Relaxed structures from a DFT study of the etch step (*N)SiF3 + CF4(g) → *N(CF3) + SiF4(g) (CF4 breaking the last Si-N back bond; once the site has reacted with 2 HF; the site also has a dative bond) on β-Si3N4(0001) with 6.0 NH2 and 6.0 NH per nm²

They can include metastable forms and reference structures, such as a clean host or a free molecule. Learned potentials proposed many of the starting structures, and made any amorphous part.

A slab (CF7H45N68Si45), relaxed in r2SCAN+rVV10 with the first 60 atoms held:
166
Lattice="13.1581 0 0 -6.5791 11.3953 0 0 0 25" pbc="T T F"
H 10.91 0.98 6
H 6.86 1.36 6
H 1.97 1.46 6
H 4.33 4.77 6
H 0.28 5.16 6
H 8.55 5.26 6
H -2.25 8.57 6
H 6.86 8.96 6
H 1.97 9.06 6
H 4.55 1.87 6.36
H -0.66 2.73 6.36
H 9.27 3 6.36
H -2.03 5.66 6.36
H 5.92 6.52 6.36
H 2.69 6.8 6.36
H 4.55 9.46 6.36
H -0.66 10.32 6.36
H -3.89 10.6 6.36
N 8.77 0 7.2
Si 10.49 0.21 7.2
Si 7.73 1.38 7.2
Si 1.52 2.21 7.2
N -0.2 2.39 7.2
N 4.61 2.43 7.2
N 8.75 2.78 7.2
N 2.19 3.8 7.2
Si 3.91 4.01 7.2
Si 1.15 5.18 7.2
Si 8.1 6.01 7.2
N -1.97 6.22 7.2
N 6.38 6.19 7.2
N 2.17 6.58 7.2
N 8.768 7.6 7.2
Si -2.67 7.81 7.2
Si 7.73 8.98 7.2
Si 1.52 9.8 7.2
N -0.2 9.99 7.2
N 4.61 10.02 7.2
N -4.41 10.38 7.2
N 4.39 0 8.65
N 10.98 1.02 8.65
N 1.97 1.37 8.65
N 6.78 1.41 8.65
Si 5.06 1.59 8.65
Si -1.15 2.42 8.65
Si 9.25 3.59 8.65
N -2.19 3.8 8.65
N 4.41 4.82 8.65
N 0.2 5.2 8.65
N 8.55 5.17 8.65
Si -1.52 5.39 8.65
Si 5.43 6.22 8.65
Si 2.67 7.38 8.65
N 4.39 7.6 8.65
N -2.17 8.62 8.65
N 1.97 8.97 8.65
N 6.78 9 8.65
Si 5.06 9.19 8.65
Si -1.15 10.02 8.65
Si -3.91 11.18 8.65
N 8.769 0.005 10.124
Si 10.488 0.198 10.102
Si 7.738 1.396 10.102
Si 1.509 2.214 10.095
N -0.217 2.4 10.094
N 4.634 2.418 10.096
N 8.761 2.798 10.099
Si 3.928 3.998 10.119
Si 1.165 5.185 10.095
Si 8.085 6.006 10.102
N -1.948 6.214 10.101
N 6.357 6.182 10.098
N 2.175 6.595 10.103
N -4.383 7.593 10.127
Si -2.662 7.799 10.106
Si 7.739 8.981 10.103
Si 1.508 9.812 10.098
N -0.214 9.985 10.094
N 4.619 10.01 10.098
N -4.391 10.373 10.094
N 2.203 3.804 10.165
N 2.015 1.347 11.462
Si -1.17 2.406 11.544
N 10.974 1.005 11.554
N 6.797 1.425 11.557
Si 5.075 1.569 11.551
Si 9.247 3.608 11.559
N 4.406 4.796 11.592
N 0.226 5.189 11.553
N 8.551 5.186 11.554
Si -1.501 5.387 11.564
Si 5.417 6.209 11.565
Si 2.66 7.419 11.56
N -2.156 8.594 11.559
N 1.962 8.991 11.554
N 6.805 9.017 11.562
Si 5.085 9.185 11.56
Si -1.147 9.993 11.56
Si -3.893 11.179 11.554
N -2.19 3.802 11.662
N 4.381 7.597 11.659
N -2.174 11.374 11.653
H 2.242 1.976 12.229
N -0.199 2.429 12.947
N 4.528 2.418 12.923
N 8.745 2.737 12.943
N 6.458 6.257 12.912
N -0.144 10.001 12.942
N 4.58 10.06 12.938
Si 10.475 0.224 13.022
Si 7.715 1.372 13.024
H 0.438 1.647 13.045
Si 1.18 5.148 12.976
Si 8.143 6.036 13.009
N -1.977 6.255 12.959
N 2.125 6.568 12.958
Si -2.65 7.835 13.037
Si 7.738 8.981 13.032
Si 1.549 9.819 13.021
N -4.43 10.375 12.964
Si 3.983 4.023 13.096
N 8.77 0.016 13.175
N -4.356 7.62 13.179
N 2.284 3.922 13.462
H 9.478 2.734 13.647
H -2.43 5.642 13.637
H 2.901 6.502 13.618
H 6.099 6.897 13.618
H 4.196 9.43 13.642
H -0.505 10.658 13.632
H 4.181 1.806 13.653
H -3.728 10.398 13.7
H -0.785 2.48 13.768
N 6.716 1.304 14.427
H -0.65 4.559 14.44
N 4.59 4.899 14.442
N 8.693 5.199 14.423
N -2.218 8.732 14.443
N 6.736 8.877 14.437
N 2.132 9.013 14.431
N 10.901 1.065 14.486
N 0.293 4.919 14.517
H 5.58 5.08 14.501
H 6.051 2.045 14.594
H 8.342 4.263 14.573
H 1.816 8.071 14.601
H -1.24 8.904 14.623
H 6.102 9.646 14.596
H 11.844 0.998 14.847
Si 1.724 3.531 15.057
H 0.25 5.742 15.109
H 10.257 0.853 15.237
H 7.169 1.02 15.283
H 4.187 4.701 15.347
H 8.64 5.746 15.271
H -2.707 8.464 15.285
H 7.241 8.656 15.284
H 2.109 9.569 15.274
F 2.88 2.409 15.379
F 0.523 2.591 15.575
F 2.155 4.538 16.244
F 3.413 7.045 16.611
F 1.263 7.183 16.855
C 2.442 7.3 17.464
F 2.564 8.549 17.906
F 2.497 6.466 18.483

A slab (CF7H45N68Si45), relaxed in r2SCAN+rVV10 with the first 60 atoms held:
166
Lattice="13.1581 0 0 -6.5791 11.3953 0 0 0 25" pbc="T T F"
H 10.91 0.98 6
H 6.86 1.36 6
H 1.97 1.46 6
H 4.33 4.77 6
H 0.28 5.16 6
H 8.55 5.26 6
H -2.25 8.57 6
H 6.86 8.96 6
H 1.97 9.06 6
H 4.55 1.87 6.36
H -0.66 2.73 6.36
H 9.27 3 6.36
H -2.03 5.66 6.36
H 5.92 6.52 6.36
H 2.69 6.8 6.36
H 4.55 9.46 6.36
H -0.66 10.32 6.36
H -3.89 10.6 6.36
N 8.77 0 7.2
Si 10.49 0.21 7.2
Si 7.73 1.38 7.2
Si 1.52 2.21 7.2
N -0.2 2.39 7.2
N 4.61 2.43 7.2
N 8.75 2.78 7.2
N 2.19 3.8 7.2
Si 3.91 4.01 7.2
Si 1.15 5.18 7.2
Si 8.1 6.01 7.2
N -1.97 6.22 7.2
N 6.38 6.19 7.2
N 2.17 6.58 7.2
N 8.768 7.6 7.2
Si -2.67 7.81 7.2
Si 7.73 8.98 7.2
Si 1.52 9.8 7.2
N -0.2 9.99 7.2
N 4.61 10.02 7.2
N -4.41 10.38 7.2
N 4.39 0 8.65
N 10.98 1.02 8.65
N 1.97 1.37 8.65
N 6.78 1.41 8.65
Si 5.06 1.59 8.65
Si -1.15 2.42 8.65
Si 9.25 3.59 8.65
N -2.19 3.8 8.65
N 4.41 4.82 8.65
N 0.2 5.2 8.65
N 8.55 5.17 8.65
Si -1.52 5.39 8.65
Si 5.43 6.22 8.65
Si 2.67 7.38 8.65
N 4.39 7.6 8.65
N -2.17 8.62 8.65
N 1.97 8.97 8.65
N 6.78 9 8.65
Si 5.06 9.19 8.65
Si -1.15 10.02 8.65
Si -3.91 11.18 8.65
N 8.769 0.005 10.125
Si 10.488 0.198 10.102
Si 7.737 1.395 10.103
Si 1.509 2.214 10.095
N -0.218 2.399 10.094
N 4.635 2.418 10.097
N 8.761 2.798 10.098
Si 3.929 3.998 10.12
Si 1.165 5.185 10.094
Si 8.085 6.006 10.103
N -1.949 6.214 10.1
N 6.357 6.182 10.099
N 2.176 6.595 10.102
N -4.383 7.593 10.128
Si -2.662 7.799 10.105
Si 7.739 8.981 10.103
Si 1.508 9.811 10.099
N -0.214 9.985 10.093
N 4.62 10.009 10.099
N -4.391 10.373 10.094
N 2.203 3.804 10.165
N 2.017 1.347 11.462
Si -1.171 2.406 11.544
N 0.224 5.189 11.55
N 10.974 1.004 11.554
N 6.798 1.424 11.558
Si 5.076 1.569 11.552
Si 9.247 3.607 11.558
N 4.407 4.796 11.593
N 8.549 5.185 11.555
Si -1.502 5.386 11.562
Si 5.417 6.209 11.566
Si 2.66 7.419 11.56
N -2.156 8.593 11.558
N 1.961 8.99 11.555
N 6.806 9.019 11.562
Si 5.086 9.185 11.562
Si -1.147 9.993 11.56
Si -3.892 11.179 11.553
N -2.191 3.802 11.661
N 4.381 7.597 11.66
N -2.173 11.374 11.652
H 2.248 1.976 12.227
N -0.195 2.431 12.943
N 4.527 2.417 12.925
N 8.746 2.734 12.941
N 6.457 6.258 12.914
N -0.145 9.999 12.942
N 4.581 10.059 12.941
Si 10.475 0.224 13.023
Si 7.716 1.369 13.024
H 0.451 1.657 13.034
Si 1.177 5.146 12.973
Si 8.143 6.037 13.01
N -1.978 6.255 12.957
N 2.124 6.566 12.956
Si -2.65 7.835 13.036
Si 7.74 8.984 13.032
Si 1.548 9.814 13.025
N -4.426 10.376 12.963
Si 3.982 4.023 13.098
N 8.77 0.013 13.177
N -4.356 7.621 13.179
N 2.282 3.922 13.464
H 9.48 2.733 13.644
H -2.428 5.642 13.636
H 2.9 6.497 13.616
H 6.103 6.908 13.615
H 4.191 9.429 13.641
H -0.506 10.656 13.633
H 4.184 1.804 13.656
H -3.722 10.394 13.698
H -0.775 2.476 13.768
N 6.722 1.3 14.43
H -0.654 4.544 14.422
N 4.591 4.897 14.448
N 8.694 5.195 14.42
N -2.216 8.731 14.443
N 6.741 8.876 14.434
N 2.13 9.01 14.435
N 10.906 1.069 14.481
N 0.281 4.923 14.507
H 5.58 5.088 14.488
H 6.059 2.041 14.607
H 8.341 4.259 14.563
H 1.838 8.065 14.622
H -1.238 8.903 14.621
H 6.088 9.627 14.601
H 11.845 0.992 14.849
Si 1.731 3.555 15.068
H 0.216 5.752 15.089
H 10.25 0.897 15.232
H 7.176 1.003 15.281
H 8.64 5.735 15.273
H -2.706 8.467 15.285
H 7.23 8.632 15.283
H 2.144 9.568 15.276
F 2.904 2.461 15.416
H 4.223 4.642 15.354
F 0.54 2.597 15.574
F 2.136 4.589 16.237
F 4.581 7.733 16.203
F 2.63 7.337 17.053
C 3.937 7.296 17.272
F 4.308 6.057 17.54
F 4.229 8.074 18.308

A slab (CF7H45N68Si45), relaxed in r2SCAN+rVV10 with the first 60 atoms held:
166
Lattice="13.1581 0 0 -6.5791 11.3953 0 0 0 25" pbc="T T F"
H 10.91 0.98 6
H 6.86 1.36 6
H 1.97 1.46 6
H 4.33 4.77 6
H 0.28 5.16 6
H 8.55 5.26 6
H -2.25 8.57 6
H 6.86 8.96 6
H 1.97 9.06 6
H 4.55 1.87 6.36
H -0.66 2.73 6.36
H 9.27 3 6.36
H -2.03 5.66 6.36
H 5.92 6.52 6.36
H 2.69 6.8 6.36
H 4.55 9.46 6.36
H -0.66 10.32 6.36
H -3.89 10.6 6.36
N 8.77 0 7.2
Si 10.49 0.21 7.2
Si 7.73 1.38 7.2
Si 1.52 2.21 7.2
N -0.2 2.39 7.2
N 4.61 2.43 7.2
N 8.75 2.78 7.2
N 2.19 3.8 7.2
Si 3.91 4.01 7.2
Si 1.15 5.18 7.2
Si 8.1 6.01 7.2
N -1.97 6.22 7.2
N 6.38 6.19 7.2
N 2.17 6.58 7.2
N 8.768 7.6 7.2
Si -2.67 7.81 7.2
Si 7.73 8.98 7.2
Si 1.52 9.8 7.2
N -0.2 9.99 7.2
N 4.61 10.02 7.2
N -4.41 10.38 7.2
N 4.39 0 8.65
N 10.98 1.02 8.65
N 1.97 1.37 8.65
N 6.78 1.41 8.65
Si 5.06 1.59 8.65
Si -1.15 2.42 8.65
Si 9.25 3.59 8.65
N -2.19 3.8 8.65
N 4.41 4.82 8.65
N 0.2 5.2 8.65
N 8.55 5.17 8.65
Si -1.52 5.39 8.65
Si 5.43 6.22 8.65
Si 2.67 7.38 8.65
N 4.39 7.6 8.65
N -2.17 8.62 8.65
N 1.97 8.97 8.65
N 6.78 9 8.65
Si 5.06 9.19 8.65
Si -1.15 10.02 8.65
Si -3.91 11.18 8.65
N 8.77 0.006 10.125
Si 10.49 0.202 10.102
Si 7.739 1.397 10.101
Si 1.499 2.211 10.096
N -0.224 2.4 10.093
N 4.631 2.422 10.09
N 8.76 2.8 10.098
Si 3.917 4 10.116
Si 1.156 5.187 10.123
Si 8.085 6.003 10.103
N -1.937 6.215 10.102
N 6.358 6.182 10.097
N 2.178 6.591 10.097
N -4.382 7.589 10.131
Si -2.66 7.795 10.105
Si 7.742 8.98 10.103
Si 1.509 9.813 10.097
N -0.214 9.984 10.093
N 4.62 10.015 10.095
N -4.383 10.367 10.092
N 2.195 3.801 10.179
N 2.004 1.331 11.454
Si 5.074 1.57 11.535
Si 2.679 7.42 11.538
N 1.963 8.987 11.549
N 10.982 1.003 11.555
N 6.795 1.422 11.554
Si -1.17 2.409 11.554
Si 9.249 3.608 11.56
N -2.189 3.805 11.65
N 4.396 4.806 11.588
N 0.242 5.209 11.61
N 8.534 5.181 11.56
Si -1.493 5.384 11.568
Si 5.415 6.217 11.557
N 4.395 7.612 11.639
N -2.163 8.597 11.559
N 6.807 9.033 11.562
Si 5.088 9.2 11.557
Si -1.149 9.993 11.557
Si -3.891 11.174 11.552
N -2.173 11.375 11.652
H 2.178 1.946 12.241
N -0.193 2.437 12.932
N 4.514 2.433 12.889
N 8.751 2.732 12.941
N -2.055 6.246 12.933
N 6.438 6.262 12.918
N 2.205 6.54 12.919
N -0.146 9.999 12.94
N 4.572 10.065 12.939
Si 10.474 0.237 13.027
Si 7.718 1.371 13.02
Si 8.125 6.038 13.011
Si -2.681 7.838 13.026
Si 7.726 8.997 13.037
Si 1.547 9.812 13.014
N -4.424 10.38 12.972
Si 3.995 4.036 13.094
Si 1.152 5.207 13.097
N 8.768 0.008 13.18
H 0.367 1.638 13.183
N -4.384 7.628 13.186
H 9.506 2.678 13.624
N 2.295 3.954 13.606
H -2.523 5.616 13.587
H 2.903 6.637 13.647
H 6.095 6.924 13.613
H 4.202 9.431 13.645
H -0.503 10.662 13.626
H 4.305 1.818 13.664
H -0.512 2.969 13.726
H -3.708 10.379 13.696
H -0.7 5.88 14.337
N 6.712 1.313 14.425
N 8.669 5.199 14.419
N -2.219 8.719 14.435
N 6.721 8.895 14.442
N 2.094 8.977 14.431
N 10.864 1.11 14.467
H 8.389 4.237 14.543
N 4.713 4.644 14.528
H 5.69 4.898 14.474
N 0.113 5.287 14.464
H 6.11 2.099 14.632
H 1.665 8.079 14.606
H -1.238 8.902 14.58
H 6.099 9.673 14.612
H 11.816 1.328 14.714
Si 2.108 3.259 15.131
H 4.221 5.302 15.112
H 10.347 0.803 15.28
H 7.187 1.01 15.264
H 8.623 5.719 15.283
H -2.669 8.419 15.289
H 7.243 8.673 15.28
H 2.051 9.552 15.263
F 3.169 2.114 15.412
H 0.545 5.468 15.359
F 0.745 2.533 15.479
F 2.274 4.31 16.316
F 3.719 7.055 16.474
F 1.601 7.129 16.925
C 2.82 7.317 17.412
F 2.943 8.582 17.792
F 3.012 6.523 18.446

A slab (CF7H45N68Si45), relaxed in r2SCAN+rVV10 with the first 60 atoms held:
166
Lattice="13.1581 0 0 -6.5791 11.3953 0 0 0 25" pbc="T T F"
H 10.91 0.98 6
H 6.86 1.36 6
H 1.97 1.46 6
H 4.33 4.77 6
H 0.28 5.16 6
H 8.55 5.26 6
H -2.25 8.57 6
H 6.86 8.96 6
H 1.97 9.06 6
H 4.55 1.87 6.36
H -0.66 2.73 6.36
H 9.27 3 6.36
H -2.03 5.66 6.36
H 5.92 6.52 6.36
H 2.69 6.8 6.36
H 4.55 9.46 6.36
H -0.66 10.32 6.36
H -3.89 10.6 6.36
N 8.77 0 7.2
Si 10.49 0.21 7.2
Si 7.73 1.38 7.2
Si 1.52 2.21 7.2
N -0.2 2.39 7.2
N 4.61 2.43 7.2
N 8.75 2.78 7.2
N 2.19 3.8 7.2
Si 3.91 4.01 7.2
Si 1.15 5.18 7.2
Si 8.1 6.01 7.2
N -1.97 6.22 7.2
N 6.38 6.19 7.2
N 2.17 6.58 7.2
N 8.768 7.6 7.2
Si -2.67 7.81 7.2
Si 7.73 8.98 7.2
Si 1.52 9.8 7.2
N -0.2 9.99 7.2
N 4.61 10.02 7.2
N -4.41 10.38 7.2
N 4.39 0 8.65
N 10.98 1.02 8.65
N 1.97 1.37 8.65
N 6.78 1.41 8.65
Si 5.06 1.59 8.65
Si -1.15 2.42 8.65
Si 9.25 3.59 8.65
N -2.19 3.8 8.65
N 4.41 4.82 8.65
N 0.2 5.2 8.65
N 8.55 5.17 8.65
Si -1.52 5.39 8.65
Si 5.43 6.22 8.65
Si 2.67 7.38 8.65
N 4.39 7.6 8.65
N -2.17 8.62 8.65
N 1.97 8.97 8.65
N 6.78 9 8.65
Si 5.06 9.19 8.65
Si -1.15 10.02 8.65
Si -3.91 11.18 8.65
N 8.766 0.005 10.132
Si 10.486 0.202 10.101
Si 7.735 1.397 10.104
Si 1.503 2.212 10.093
N -0.222 2.403 10.097
N 4.629 2.423 10.093
N 8.763 2.796 10.099
Si 3.916 4.001 10.115
Si 1.157 5.189 10.123
Si 8.087 6 10.103
N -1.938 6.214 10.102
N 6.36 6.178 10.093
N 2.177 6.592 10.095
N -4.381 7.587 10.131
Si -2.659 7.796 10.105
Si 7.743 8.977 10.101
Si 1.506 9.808 10.101
N -0.216 9.988 10.096
N 4.617 10.017 10.093
N -4.381 10.363 10.088
N 2.195 3.802 10.175
N 1.996 1.326 11.445
Si 5.064 1.584 11.548
Si 2.681 7.412 11.543
Si -3.896 11.172 11.549
N 10.978 1.002 11.558
N 6.788 1.431 11.559
Si -1.165 2.404 11.554
Si 9.255 3.604 11.56
N 4.398 4.808 11.584
N 0.24 5.206 11.607
N 8.54 5.175 11.556
Si -1.491 5.385 11.568
Si 5.419 6.22 11.551
N 4.396 7.611 11.632
N -2.169 8.606 11.555
N 1.958 8.978 11.554
N 6.803 9.024 11.554
Si 5.087 9.196 11.551
Si -1.153 10 11.561
N -2.181 3.8 11.66
N -2.177 11.386 11.664
H 2.117 1.925 12.251
N 4.501 2.455 12.914
N 8.755 2.725 12.94
N -2.061 6.259 12.916
N 6.449 6.266 12.903
N 2.231 6.518 12.917
N -0.15 9.999 12.943
N 4.574 10.06 12.935
N -4.434 10.359 12.949
Si 10.465 0.224 13.023
Si 7.717 1.367 13.018
N -0.184 2.376 12.963
Si 8.133 6.032 13.008
Si -2.687 7.847 13.023
Si 7.72 8.984 13.03
Si 1.542 9.8 13.023
Si 3.969 4.072 13.091
Si 1.138 5.222 13.104
N 8.76 0.001 13.182
H 0.206 1.465 13.177
N -4.386 7.623 13.188
H 4.26 1.802 13.649
H 9.498 2.698 13.635
N 2.255 3.938 13.584
H -2.467 5.628 13.606
H 2.974 6.524 13.612
H 6.1 6.927 13.596
H 4.194 9.423 13.634
H -0.511 10.651 13.636
H -3.771 10.432 13.714
H -0.683 2.762 13.754
N 6.71 1.321 14.426
N 4.611 4.923 14.433
H 5.598 5.126 14.443
N 8.664 5.192 14.421
N 0.077 5.356 14.434
H -0.652 6.051 14.363
N -2.219 8.711 14.44
N 6.718 8.891 14.437
N 2.108 8.968 14.427
N 10.857 1.079 14.483
F 2.234 1.365 14.548
H 6.126 2.125 14.609
H 8.356 4.239 14.553
H 1.781 8.024 14.578
H -1.237 8.881 14.595
H 6.083 9.657 14.604
H 11.807 1.162 14.811
Si 1.951 2.892 14.859
H 10.258 0.813 15.253
H 7.186 1.032 15.269
H 4.26 4.662 15.341
H 8.619 5.722 15.28
H -2.685 8.419 15.287
H 7.225 8.656 15.279
H 2.071 9.506 15.282
H 0.428 5.264 15.373
F 0.559 2.892 15.607
F 2.959 3.177 16.068
F 2.448 6.26 16.429
F 4.021 5.539 17.728
C 2.799 6.044 17.69
F 1.948 5.197 18.243
F 2.775 7.192 18.35
